First-principles data

crystal & space group & system & theory & remark & result & experiment \\
\hline
Fe2Ni3Zn & Cmmm & - & r²SCAN & - & density 8.48 g/cm³; energy above competing phases 66 meV/atom; cohesive energy 4.22 eV/atom; states at Fermi level 0.49 per eV per atom & - \\
(110) chalcopyrite MgSnSb2 surface & - & - & r2SCAN+rVV10 & - & ionization energy 5.06 eV & - \\
Ba2ThZr4N8 & I4mm & - & HSE & - & calculated band gap 0.41 eV & - \\
trigonal Nb2V4O9 & P31, trigonal & - & r²SCAN & - & shear modulus 86 GPa; Young's modulus 223 GPa & - \\
BiCo2GaO5 & Aem2 & - & r2SCAN+U+rVV10 & - & largest atomic moment 2.48 μB; magnetisation 0.00 T; lead of parallel spins over the best other order -85 meV per magnetic atom & - \\
Fr2Nd2MgCdPo6 & Amm2 & (013) surface & r2SCAN+rVV10 & - & surface energy 0.35 J/m2 & - \\
ilmenite-type MnIrO3 & - & - & r2SCAN+U & - & volume 11.1 Å³/atom & - \\
scheelite-type ScVO4 & I41/a & - & r²SCAN & - & shear modulus 52 GPa; Young's modulus 143 GPa & - \\
zinc-blende InAs & F-43m & - & r2SCAN+rVV10 & - & formation energy -0.36 eV/atom & formation enthalpy = -58.6 kJ/mol (298 K) \\
La5YGe4 & I4/mcm & - & r²SCAN & the magnetic order is undecided & net magnetic moment 0.13 μB/atom & - \\
orthorhombic LiPaUO6 & Pbcn, orthorhombic & - & r²SCAN & - & density 8.68 g/cm³; energy above competing phases 26 meV/atom; cohesive energy 6.72 eV/atom & - \\
rhombohedral ordered W0.5Mo0.5Fe & R3m, rhombohedral & - & r²SCAN & - & shear modulus 97 GPa; Young's modulus 252 GPa & - \\